First-principles data

SiH₂Cl₂* scission to SiHCl₂* + H* on Si-terminated CoSi₂ (111) precovered by 3.4 C5H4Et (EtCp) nm⁻², lateral cell area: 1.49 nm²; r²SCAN+rVV10//rev-vdW-DF2 (remark: the same calculation in rev-vdW-DF2 missed its lab check on clean surfaces' barriers; the layer has a lower arrangement that the search missed; the barrier may be too high, as the path starts above the reactants' lowest state; DFT didn't follow the whole path; the clean surface's cell may differ in width; the clean surface's value is doubtful); ΔE_TS relative to the clean surface (gas-phase reference for both): 0.77 eV
surface reaction Si₂H₆* → SiH₃SiH₂* + H* over Mo(110) in the presence of 2.3 adsorbed acac groups per nm², 1.75 nm² cell, acac: acetylacetonate; harmonic transition-state theory on rev-vdW-DF2 (remark: this method missed its lab check on clean surfaces' barriers; an adsorbed state may be short-lived; the layer has a lower arrangement that the search missed; further bonds break past the saddle); log10 of the reverse rate constant in s⁻¹ at 300 °C, per site at unit coverages: 2.1
clean (100) surface of germanium with p(2×2) ordering of buckled dimers, Cl atom (in Cl2Si; bonded to Si; one of 2 alike) of the adsorbed product of the step SiCl3* → SiCl2* + Cl* (earlier: Si2Cl6 dissociates at its bond to SiCl3; SiCl3 = trichlorosilyl), at a coverage of 0.78/nm²; PBEsol ΔSCF on r²SCAN+rVV10 geometries (remark: its lab check passed, but had no case like this; the product may have lower forms); binding energy E_b of the chlorine 2p3/2 level with respect to the vacuum level of the surface without adsorbates (calibrated to one measured line): 203.86 eV
α-Al₂O₃(0001) (hydroxylated, bridging OH: 15.3 nm⁻²), band of the Al-O stretch of OH bonded to two Al (one mode per cell) at the reacting site after the step O-SiMe3* + AlMe3 → O-AlMe2* + SiMe4 (earlier: SiMe3(NMe2) binds at O-H and loses NMe2 as HNMe2), A_cell = 1.4 nm²; GGA-PBEsol (remark: not checked against measurements; the product may have lower forms; less sure, as it couples to atoms that were held); surface-normal component of the infrared intensity per cell: 19 km/mol
reaction Ru(PhEt)* → Ru(cyclo[C(CH2CH2)CHCHCHCHCH])* + H* on Ru(10-15) precovered with 13.3 O per nm², 1.35 nm² cell, PhEt: ethylbenzene; RPBE//rev-vdW-DF2 (remark: this method puts whole depositions too far uphill; the layer rearranges into a higher form than its reference, and a lower one may exist; the search may have missed a lower arrangement of the layer); reaction energy with each species adsorbed separately: 1.48 eV
H-capped Si(110) with H bonded 1:1 to the top-layer Si atoms, O atom (bonded to Ru; one of 2 alike) of intact adsorbed RuO4, at a coverage of 0.80/nm²; r²SCAN+rVV10 (remark: at best metastable, as a reacted form is lower; a bond of the surface opens); O-Ru bond distance: 1.67 Å; vertical position with respect to the top non-H surface atom prior to adsorption: 3.6 Å
β-Si₃N₄(0001) with NH₂ at 6.0 × 10¹⁴ cm⁻² and NH at 6.0 × 10¹⁴ cm⁻², reaction N-Ta(NMe2)4* + N2H4 → N-Ta(NMe2)3(NHNH2)* + HNMe2 (co-reactant's ligand exchange; following N-H* + Ta(NMe2)5 → N-Ta(NMe2)4* + HNMe2; the grafted Ta is bonded to one NH of the surface), lateral cell size 1.50 nm²; r²SCAN+rVV10; post-reaction HOMO level of the slab relative to E_vac (any gaseous by-product removed): -4.01 eV; E_LUMO of the reacted slab vs. vacuum (any gas-phase product removed): -0.96 eV; change in outward dipole moment per cell from the pre-reaction to the post-reaction surface (any gaseous product removed): 0.37 e Å
amorphous In-Ga-Zn oxide (In:Ga:Zn = 1:3:2), Ga atom (bonded to 5 O; 3.88 Å from the defect) at an O vacancy (charge 0; the missing O was bonded to 1 In, 2 Ga and 1 Zn; nearest metals In at 1.6 Å, Ga at 2.0 Å, Zn at 2.1 Å, Ga at 2.2 Å and Zn at 3.6 Å); HSE06 on r²SCAN geometries (remark: such values missed their lab check; a learned potential made the glass); ⁷¹Ga QCC (C_Q): -20.3 MHz
InGaZnO₄:Br (R3m, 2.78% substitution on the O site, [Br] = 1.4×10²¹ cm⁻³), Ga/Zn layer-ordered crystal, charge-neutral dopants repeated periodically, Ga_1Zn_3-coordinated Cs site, cell at the pristine-host r2SCAN lattice, spin-orbit omitted; TASK on r²SCAN geometries (remark: not checked against measurements); computed undoped band-gap energy E_g0: 2.672 eV
O_i near the a-HfO₂/a-SiO₂ interface, 2.1 Å into the amorphous HfO2 from interface 2, bonded to 1 Hf + 1 Si at charge 0, bonded to 2 Hf + 1 Si at charge -2, Fermi level at the VBM of amorphous HfO2, against O2 molecules; HSE06 (remark: one site in one model; the defect moves or rebonds away from this site; not checked against measurements); formation energy of the defect with charge q = 0: 0.53 eV
amorphous InGaZnO4 with 6.9 OH per nm², band of the bend of OH bonded to Ga and In (the lower in wavenumber of 2 such; one mode per cell) at the reacting site before the step O-H* + O-MoO2Cl* → (O)2MoO2* + HCl (earlier: MoO2Cl2 binds at O-H and loses Cl as HCl), 1.2 nm² cell; r²SCAN+rVV10 (remark: such values missed their lab check in r2SCAN+rVV10; one small patch, and a learned potential made the glass); harmonic normal-mode frequency: 681 1/cm; harmonic frequency with H replaced by D: 488 1/cm
interstitial O near the interface of SiO₂ on the polar faces of 4H-SiC, 7.2 Å inside 4H-SiC at interface 1 with SiO₂ (Si face, (0001)), bonds to 1 C plus 2 Si in the +2 charge state and to 4 Si in the -2 charge state; HISS (remark: one site in one model; its depth differs with its charge; the same calculation in HSE06 missed its lab check); position of the +1/0 charge transition level relative to the valence-band maximum of 4H-SiC: 0.68 eV
fluorinated monoclinic ZrO2(-111), with 18.0 F per nm², reaction Zr(OiPr)4* → Zr vacancy + Zr(OiPr)4(g) at a top Zr atom (originally bonded to 6 F; already out on the surface, 6.4 Å from its lattice site), in a rebuilt form of the surface, 1.33 nm² cell; ωB97M-V//r²SCAN+rVV10 (remark: not checked against measurements; includes a rearrangement of the surface; the surface has many rebuilt forms, and lower ones may exist; the surface is metastable, as it has a lower form); ΔE_des of the etch product: 4.33 eV
In-Ga-O in the amorphous phase (In:Ga at. ratio 1:1), In atom (bonded to 5 O; 3.69 Å from the defect) at interstitial H (charge -1; as H on metal; nearest metals Ga at 1.8 Å, In at 1.9 Å, In at 3.0 Å, In at 3.6 Å and In at 3.7 Å); LAK on r²SCAN geometries (remark: such values missed their lab check, which had only other elements; a learned potential made the glass; usually not the lowest form at this charge; includes a lasting rearrangement of the glass); ¹¹⁵In NQCC (C_Q): 241 MHz
amorphous In-Ga-Zn oxide (In:Ga:Zn = 2:3:1), Ga atom (neighbours O at 1.84, 1.84 and 1.86 Å; H at 1.67 Å; nearest metal Ga at 3.01 Å; 1.67 Å from the defect) at interstitial H (charge -1; as H on metal; nearest metals Ga at 1.7 Å, Zn at 1.7 Å, Ga at 2.5 Å, In at 3.5 Å and In at 3.6 Å); r²SCAN (remark: not checked against measurements; a learned potential made the glass; usually not the lowest form at this charge; includes a lasting rearrangement of the glass; without the cell's charged background, about 0.2 eV higher per unit of positive charge; with the core hole its sign may differ); Ga 1s BE shift (initial state only) vs. mean Ga BE of the defect-free film: 0.29 eV; Ga 1s binding energy shift in the initial-state approximation, relative to the same atom without the defect: 0.22 eV
Re on Mo's site beside O on Se's site in free-standing monolayer 2H-MoSe2; rev-vdW-DF2 (remark: not checked against measurements); complex binding energy (neutral defects, > 0 is attractive): -0.10 eV
SiMe3Cl adsorbed on diamond(111), with one H on each top C atom, coverage 1.14 × 10¹⁴ cm⁻², molecular state; r²SCAN+rVV10 (remark: not checked against measurements); adsorption energy, defined as E(adsorbate/surface) − E(surface) − E(free adsorbate): -0.34 eV
bare tetragonal SrTiO3(001), SrO-ended, ordered monolayer of the alcohol C12H26O (R-OH → RO* + H*, R = dodecyl, H* on a surface anion), packing density 3.3 molecules/nm², 1 per supercell; r²SCAN+rVV10 on rev-vdW-DF2 geometries (remark: this kind of calculation missed its lab check; such changes were mostly too negative); work function shift relative to the uncoated surface, from the vacuum potential step in the absence of band bending: 1.39 eV
zinc-blende SiGe (#216), Oᵢ–Sb_Si, an ordered alloy, charge -1, Cs symmetry, local vibrational mode: the highest of 8, an asymmetric Si-O-Si stretch; r²SCAN; mode frequency (harmonic): 638 1/cm; vibrational wavenumber in the harmonic approximation using a cell with 64 sites and a single k point: 643 1/cm; harmonic vibrational frequency with ¹⁸O substituted for ¹⁶O at the defect O atom: 608 1/cm
rutile SnO₂, N_O–In_Sn, lowest-energy configuration for each charge state; HSE06 (remark: not checked against measurements); ΔV_rel (q = +3, E_F = E_V): 11.4 Å^3; Ω_rel for q = +3 with E_F at the conduction-band minimum: 37.9 Å^3
silicon adatom on platinum (100); r²SCAN+rVV10; nearest-neighbor Pt distance at the lowest-energy site: 2.30 Å; elevation above the unadsorbed surface's outermost atom at the energetically lowest site: 1.08 Å; Bader charge at the preferred adsorption site: 1.63 e; abs(μ_spin) on the adatom (Hirshfeld, lowest site): 0.00 μ_B
amorphous InGaZnO_x (In/Ga/Zn molar ratio 1/4/1), O atom (neighbours Ga at 1.89 Å (which has 4 O), Ga at 1.94 Å (4 O), Ga at 2.00 Å (6 O), Zn at 2.26 Å (5 O)), quenched, defect-free, sample ID 8; LAK ΔSCF on r²SCAN geometries (remark: not checked against measurements; a learned potential made the glass); O 1s XPS binding energy shift vs. the mean over O atoms in the defect-free film: 0.21 eV
wurtzite AlN (P63mc), Ni on Al's site, charge -1, spin 1, about Cs symmetry, nucleus: Al with 4 N at 1.84 to 1.91 Å, 3.09 Å from the atom with the most spin, mean of 2 alike; HSE06 (remark: the isotropic part lacks core polarization); smallest-magnitude principal component of A(²⁷Al): 4.48 MHz; ²⁷Al principal hyperfine constant A_ii (middle in magnitude): 4.76 MHz; principal ²⁷Al hyperfine coupling of largest magnitude: 6.73 MHz
aqueous [Ba(C₁₀H₁₂N₂O₈)(H₂O)₂]²⁻ ion, roughly dodecahedral, singlet, ligand bound by 2 amine N and 4 carboxyl O; ligand, in any protonation state: ethylenediaminetetraacetate; B3LYP-D4/C-PCM with 12 explicit outer waters; ⟨r(Ba–O_carboxyl)⟩: 2.732 Å; d_av(Ba–N_amine): 2.946 Å; average Ba–O_w bond distance: 2.886 Å; number of H-bonds donated by the solute to the outer waters: 3; hydrogen-bond number N_HB (donor: outer waters, acceptor: solute): 12